DFT results

Q: What does DFT (LDA) give for a Sc₂Al(101̄0) slab (P6₃/mmc) (8.4-Å-thick slab) (remark: doubtful: it includes the strain energy of another functional's geometry)?
A: The surface energy per unit area is 1.74 J/m².